DFT results

Q: What does PBEsol give for KGaGeO4 (C2, #5)?
A: The energy relative to the I-4 order with 100% unlike pairs is 25.36 meV/atom.

Task: estimate the PBEsol result for TiMoCo6 (P-6m2, #187).
Answer: volume 11.1 Å³ per atom

Q: What does HSE06+D3(BJ) give for BiVSe4 (C2/m) (on the lattice of BiTaSe4)?
A: The largest spin moment on one atom is 1.708 μB.

Q: What does r²SCAN give for CsAuSe2 (P4/mbm, #127) (at p = 1.5 GPa)?
A: The volume is 31.0 Å³ per atom.

Task: estimate the PBEsol result for Co3AsO8 (R-3m, #166).
Answer: formation energy -1.07 eV per atom

Task: estimate the PBEsol+DMFT result for WFeRu6 (P4/mmm, #123) (remark: not the ground state).
Answer: computed band gap 0.00 eV

Task: estimate the HSE06 result for Sr2HgAsSb (Cmc21) (+0.5% biaxial strain in the (001) plane).
Answer: volume 31.5 Å³ per atom

Q: What does r²SCAN give for LaRuGe3 (I4mm)?
A: The volume is 19.9 Å³ per atom.

Task: estimate the LAK result for Be2Ag4SiGeSe8 (Amm2, #38) (remark: doubtful).
Answer: hole mass (harmonic mean over directions) 0.366 m_e

Q: What does r²SCAN give for Mg3Y4Co2 (P2/m) (-1.5% uniaxial strain along [100])?
A: The lattice constant a is 7.416 Å, the lattice constant b is 3.707 Å, the lattice constant c is 8.280 Å, the density is 4.231 g/cm³, the mean distance to the nearest neighbour is 2.750 Å and the shortest distance from Y to its first shell of neighbours is 2.685 Å.

Task: estimate the MACE-MPA-0 (machine-learned potential) result for HfRhIn5 (P4/mmm) (at 2 GPa).
Answer: volume 21.6 Å³ per atom

Q: What does r²SCAN+rVV10 give for CuNCO (Cmcm, #63)?
A: The electron effective mass is 0.56 electron masses.

Q: What does BEEF-vdW give for TaPt2Ni (I4/mmm, #139) (uniaxial strain ∥ [001]: +1%)?
A: The volume is 15.0 Å³ per atom.

Task: estimate the DD-r²SCANH result for MgHgTe2 (Aem2, #39).
Answer: computed band gap 1.58 eV

Task: estimate the LDA result for CS2 (Pbcn, #60) (at p = 6 GPa).
Answer: hole mass (harmonic mean over directions) 0.613 m_e

Task: estimate the PBEsol result for CdMnSe2 (Cm, #8) (+0.8% isotropic strain within the (001) plane).
Answer: largest spin moment on one atom 4.154 μB, energy relative to the unstrained cell 0.772 meV/atom and mean in-plane stress, positive in tension 0.626 GPa

Task: estimate the PBEsol result for AgCuF6 (R-3).
Answer: formation energy -1.19 eV per atom

Task: estimate the rVV10 result for C2H4Sb4 (Cc, #9).
Answer: formation energy 0.17 eV per atom

Q: What does PBEsol give for Mn3P (P6322) (remark: not the ground state)?
A: The density of states within about 0.2 eV of the Fermi level is 1.065 states/eV per atom, the spin polarisation near the Fermi level is 35.37 % and the largest spin moment on one atom is 1.718 μB.

Q: What does r²SCAN+rVV10 give for Sn2Re2Se5Te3 (P3m1, #156)?
A: The density of states within about 0.4 eV of the Fermi level is 0.531 states/eV per atom.

Task: estimate the LDA result for WTa3Te8 (P-6m2) (remark: doubtful: it includes the strain energy of another functional's geometry).
Answer: formation energy -0.26 eV per atom

Task: estimate the r²SCAN result for In2PAs (P3m1, #156) (remark: without LO-TO splitting).
Answer: highest zone-center phonon 327 cm⁻¹

Task: estimate the optB88-vdW result for AgAuCdSiSe4 (I-4, #82).
Answer: formation energy -0.22 eV per atom

Task: estimate the PBEsol result for AgAuZnSiSe4 (I-4, #82).
Answer: volume 23.5 Å³ per atom